Simulation summary

When tetragonal AgTcO₄(001) contacted by cubic Cu₃Au(100) is calculated with r2SCAN+rVV10 with HSE06 band edges (remark: this method failed a lab check: a barrier's change between two metals on one substrate), the Φ_Bn is 0.165 eV and the Φ_Bp is 2.35 eV.

We ran r2SCAN+rVV10 with HSE06 band edges on rhombohedral RbDyS₂(101̄4) contacted by cubic TiN(100) (remark: this method failed a lab check: a barrier's change between two metals on one substrate; 4f levels left out) and found that its Φ_Bn is 0.515 eV and its Φ_Bp is 2.63 eV.

When bcc Na(110)/antifluorite Li₂O(111) is calculated with r2SCAN+rVV10 (remark: this method failed a lab check: work of separation), the separation work is 0.168 J/m².

When hexagonal Co(101̄0)/trigonal La₂O₂S(011̄1) is calculated with r2SCAN+rVV10, the minimum distance across the interface d_min is 1.93 angstrom and the interface dipole barrier is 1.96 eV.

We ran HSE06 + SOC on the SiGe (Ge fraction 0.40625)–SiGe (Ge fraction 0.59375) heterointerface on Si₀.₆₃₅Ge₀.₃₆₅(001) and found that its conduction band offset E_c(Si₀.₄₀₆₂₅Ge₀.₅₉₃₇₅) − E_c(Si₀.₅₉₃₇₅Ge₀.₄₀₆₂₅) is 0.0937 eV, its valence band offset E_v(Si₀.₅₉₃₇₅Ge₀.₄₀₆₂₅) − E_v(Si₀.₄₀₆₂₅Ge₀.₅₉₃₇₅) is -0.191 eV, its calculated E_g(Si₀.₅₉₃₇₅Ge₀.₄₀₆₂₅) is 0.986 eV and its calculated E_g(Si₀.₄₀₆₂₅Ge₀.₅₉₃₇₅) is 0.889 eV.

We ran HSE06 + SOC on the AlGaN (Al fraction 0.375)–GaN heterointerface on GaN(0001) (remark: this method failed a lab check: barrier for holes) and found that its valence band offset E_v(Al₀.₃₇₅Ga₀.₆₂₅N) − E_v(GaN) is -0.236 eV.

When K0.5Na0.5TaO3/LaAl0.75Y0.25O3 on SrTiO3(001) is calculated with a dielectric-dependent hybrid + SOC (remark: this method failed a lab check: barrier for electrons), the conduction band offset E_c(LaAl₀.₇₅Y₀.₂₅O₃) − E_c(K₀.₅Na₀.₅TaO₃) is 2.56 eV.

We ran r2SCAN+rVV10 with HSE06 band edges on orthorhombic AlInN₂(010) [wurtzite (10-10)] covered by tetragonal SrWO₄(101) and found that its valence band offset E_v(SrWO₄) − E_v(AlInN₂) is -2.23 eV and its conduction band offset E_c(SrWO₄) − E_c(AlInN₂) is 1.20 eV.